Computed values

Formula & Theory & Remark & Result \\
\hline
SiCl$_{3}$F(a) → SiCl$_{3}$(a) + F(a) on the Si-terminated (110) face of Mo$_{3}$Si & harmonic transition-state theory on optB88-vdW//rev-vdW-DF2 & the same calculation in rev-vdW-DF2 missed its lab check on barriers; DFT didn't follow the whole path & log10 k$_{f}$(200 °C) in s⁻¹ 7.0; log10 k$_{f}$(300 °C) in s⁻¹ 7.9; log10 k$_{f}$(400 °C) in s⁻¹ 8.5; common logarithm of the rate constant of the back reaction in s⁻¹ per site, at 300 °C and unit coverages 0.8; common logarithm of the reaction probability per molecule striking the surface from the gas at 300 °C -4.0 \\
HN(CH$_{3}$)$_{2}$* dissociation to CH$_{3}$NHCH$_{2}$* + H* at the (110) surface of molybdenum & harmonic transition-state theory on r2SCAN+rVV10//rev-vdW-DF2 & the same calculation in rev-vdW-DF2 missed its lab check on barriers & log10 k$_{f}$(200 °C) in s⁻¹ 7.1; log10 k$_{f}$(300 °C) in s⁻¹ 8.1; log10 k$_{f}$(400 °C) in s⁻¹ 8.7; common logarithm of the rate constant of the back reaction in s⁻¹ per site, at 300 °C and unit coverages 0.5; common logarithm of the reaction probability per molecule striking the surface from the gas at 300 °C 0.0 \\
AlH$_{3}$Cl(a) → AlH$_{2}$Cl(a) + H(a) on the Al-terminated (100) face of RuAl & harmonic transition-state theory on rev-vdW-DF2 & this method missed its lab check on barriers & log10 k$_{f}$(200 °C) in s⁻¹ 3.8; log10 k$_{f}$(300 °C) in s⁻¹ 5.6; log10 k$_{f}$(400 °C) in s⁻¹ 6.9; common logarithm of the rate constant of the back reaction in s⁻¹ per site, at 300 °C and unit coverages 9.6 \\
the reaction Al(C2H5)* → Al* + C2H5* on Al-terminated Al3Ta(110) & harmonic transition-state theory on r2SCAN+rVV10//rev-vdW-DF2 & the same calculation in rev-vdW-DF2 missed its lab check on barriers & log10 k$_{f}$(200 °C) in s⁻¹ 6.1; log10 k$_{f}$(300 °C) in s⁻¹ 7.2; log10 k$_{f}$(400 °C) in s⁻¹ 8.0; common logarithm of the rate constant of the back reaction in s⁻¹ per site, at 300 °C and unit coverages 7.3 \\
decomposition of adsorbed Hf(NH$_{2}$)(HI)I$_{2}$ to adsorbed Hf(NH$_{2}$)I$_{2}$ and adsorbed HI on Hf/N-terminated HfN(100) & harmonic transition-state theory on rev-vdW-DF2 & this method missed its lab check on barriers; the program warned about an electronic state; freeing the products takes more than this barrier; a reactant or product has no intact minimum & log10 k$_{f}$(200 °C) in s⁻¹ 10.5; log10 k$_{f}$(300 °C) in s⁻¹ 10.9; log10 k$_{f}$(400 °C) in s⁻¹ 11.1 \\
the reaction Ti(NH)Cl* → TiCl* + NH* on N/Ti-terminated TiN(100) & harmonic transition-state theory on RPBE//rev-vdW-DF2 & the saddle has no imaginary mode on a rigid slab & log10 k$_{f}$(200 °C) in s⁻¹ -13.7; log10 k$_{f}$(300 °C) in s⁻¹ -9.1; log10 k$_{f}$(400 °C) in s⁻¹ -5.9; common logarithm of the rate constant of the back reaction in s⁻¹ per site, at 300 °C and unit coverages 10.0 \\
H abstraction from adsorbed AlH$_{2}$(N(CH$_{3}$)$_{2}$), giving AlH(N(CH$_{3}$)$_{2}$)* + H*, on Al/Ni-terminated NiAl(110) & harmonic transition-state theory on r2SCAN+rVV10//rev-vdW-DF2 & the same calculation in rev-vdW-DF2 missed its lab check on barriers & log10 k$_{f}$(200 °C) in s⁻¹ 12.4; log10 k$_{f}$(300 °C) in s⁻¹ 12.6; log10 k$_{f}$(400 °C) in s⁻¹ 12.8; common logarithm of the rate constant of the back reaction in s⁻¹ per site, at 300 °C and unit coverages 11.5; common logarithm of the reaction probability per molecule striking the surface from the gas at 300 °C 0.0 \\
the reaction CH2CCHCCH* → CH2CCHC* + CH* on Ni/Si-terminated NiSi(010) (axes b < a < c) & harmonic transition-state theory on rev-vdW-DF2 & this method missed its lab check on barriers & log10 k$_{f}$(200 °C) in s⁻¹ -3.6; log10 k$_{f}$(300 °C) in s⁻¹ -0.6; log10 k$_{f}$(400 °C) in s⁻¹ 1.5; common logarithm of the rate constant of the back reaction in s⁻¹ per site, at 300 °C and unit coverages 0.1; common logarithm of the reaction probability per molecule striking the surface from the gas at 300 °C 0.0 \\